CHGNet 0.3.0+D3(BJ) (machine-learned potential) run on AlCl3 in R-3 (remark: without LO-TO splitting) finished: highest Γ-point phonon frequency = 332 1/cm
DFT (r2SCAN) run on In in R-3m (remark: without LO-TO splitting) finished: highest Γ-point phonon frequency = 186 1/cm
rev-vdW-DF2 run on CuYSe2 in R-3m (remark: without LO-TO splitting) finished: highest Γ-point phonon frequency = 302 1/cm
PET-OMat-S (machine-learned potential) run on Mg4ZnSe5 in R3m (remark: without LO-TO splitting) finished: highest Γ-point phonon frequency = 321 1/cm